Computed values

r2SCAN gives a (010)-oriented surface of sodium digermanate (Na2Ge2O5) (space group Ima2, orthorhombic) a surface energy of 1.06 J/m2.
HSE06 predicts that LuHfTaO6 (space group Pc) has a formation energy of -3.40 eV/atom.
r2SCAN gives Fe6AlSn (space group P4/mmm) a density of 7.69 g/cm³, an energy above competing phases of 86 meV/atom, a cohesive energy of 4.37 eV/atom and a states at Fermi level of 0.50 per eV per atom.
r2SCAN predicts that Sc8C3O (space group P-3m1) (no spin) has a volume of 17.3 Å³/atom.
r2SCAN gives Pd3Hg7 (space group P21/m, monoclinic) a volume of 22.9 Å³/atom.
r2SCAN gives Mg4Zn3O7 (space group C2/m, monoclinic) a shear modulus of 105 GPa and a Young's modulus of 263 GPa.
r2SCAN+rVV10 gives Ruddlesden-Popper barium orthostannate a bulk modulus of 115 GPa.
a learned potential, on slabs that it relaxed and DFT didn't gives Ta3Re (space group Fm-3m, cubic) a mean surface energy of the equilibrium shape, from slabs that a learned potential relaxed and DFT didn't of 3.36 J/m², a share of the equilibrium shape on its main form of face, from slabs that a learned potential relaxed and DFT didn't of 65 %, a flatness of the equilibrium shape, from slabs that a learned potential relaxed and DFT didn't of 1, an elongation of the equilibrium shape, from slabs that a learned potential relaxed and DFT didn't of 1 and a sphericity of the equilibrium shape, from slabs that a learned potential relaxed and DFT didn't of 0.96.
r2SCAN gives K2MnRhH6 (space group Fm-3m) a density of 3.49 g/cm³, an energy above competing phases of 106 meV/atom, a cohesive energy of 2.66 eV/atom and a states at Fermi level of 0.11 per eV per atom.
r2SCANh predicts that TlAgZn2Se4 (space group I-42m, tetragonal) has a volume of 25.7 Å³/atom.
r2SCAN+rVV10 predicts that NaCl-type americium monotelluride has a volume of 33.0 Å³/atom.
BEEF-vdW, on RPBE's structures predicts that the BiPtTe(100) surface (space group Pca21, orthorhombic) (slab: large) has an adsorption energy of H by BEEF-vdW of -0.22 eV, an adsorption energy of CO by BEEF-vdW of -0.66 eV and an adsorption energy of H less that of CO by BEEF-vdW of 0.44 eV.
r2SCAN predicts that the Ru2ZrAl(111) surface (space group P4/mmm, tetragonal) has a surface energy of 2.30 J/m2.
HSEsol predicts that CaZnIn(OH)S3 (space group P-3m1, trigonal) has a computed band gap of 0.10 eV.
a hydrogen-like model (on r2SCAN+rVV10's band mass) gives barium incorporated on the rubidium sublattice (Ba_Rb) in rubidium fluoride (RbF) (space group P63/mmc, hexagonal) (remark: a hydrogen-like estimate) a dopant donor level below the conduction-band bottom, by HSE06 of 0.21 eV and a defect's deepest level by HSE06, from the nearer band edge of 0.21 eV.
r2SCAN predicts that the Li4YbMg4(110) surface (space group I4/mmm, tetragonal) has an adsorption energy of whole N2 in r2SCAN of -1.75 eV.
r2SCAN+rVV10 predicts that LaAgTe2 (space group R-3m, rhombohedral) has a formation energy of -0.98 eV/atom.
HSE06 gives SnGeTeS (space group P63mc, hexagonal) a computed least direct gap of 0.63 eV and a computed band gap with spin-orbit coupling of 0.17 eV.
r2SCAN predicts that the (11-21) surface of C14 HfAl2 (space group P63/mmc) has a surface energy of 1.84 J/m2.
r2SCAN gives Rh8Sn32H (space group P2, monoclinic) (spin polarization neglected) a formation energy of -0.19 eV/atom.
HSE06 gives HgCd2SiO5 (space group P4/nmm, tetragonal) a computed band gap of 2.00 eV.
r2SCAN gives the Mn5Si3-type Y5Si3(10-10) surface a surface energy of 1.39 J/m2.
r2SCAN gives the Zr3Pd4P3(100) surface (space group Pnma, orthorhombic) a surface energy of 1.91 J/m2.
HSE06 gives Mn6SnO8 (space group Fm-3m, cubic) a formation energy of -1.83 eV/atom.
RPBE gives a (111)-oriented surface of nickel (Ni) an adsorption energy of H by RPBE of -0.38 eV, an adsorption energy of S by RPBE of -1.60 eV and an adsorption energy of H less that of S by RPBE of 1.22 eV.
HSE06 predicts that CaMgW2O8 (space group C2/m, monoclinic) has a computed band gap of 5.95 eV.
r2SCAN+rVV10 predicts that Ti4Ge7TcF32 (space group Pm, monoclinic) has a formation energy of -2.81 eV/atom.
r2SCAN+rVV10 predicts that Cd2GeTe4 (space group P-42m) has a formation energy of -0.28 eV/atom.
r2SCAN+rVV10 predicts that the Ta2ReAu2(112) surface (space group I4/mmm, tetragonal) has a work function of 4.44 eV.
r2SCAN gives CaPd2Si2 (space group I4/mmm, tetragonal) a formation energy of -0.81 eV/atom.
r2SCAN+rVV10 gives the K2NH2(10-1) surface (space group C2, monoclinic) a work function of 1.96 eV.
an estimate of Ce³⁺'s light (r2SCAN+U ΔSCF and a learned potential's force constants) gives lanthanum oxyiodide (LaOI) (space group P4/nmm, tetragonal) an estimated Stokes shift of Ce³⁺ of 0.18 eV and an estimated width of each of Ce³⁺'s two emission bands at 300 K of 176 meV.